Simulation summary

formula	space group	system	functional	calculated band gap [eV]
hexagonal CoAgNi<sub>2</sub>	P6/mmm	on the lattice of CoAgCu2	GGA-PBE	0.00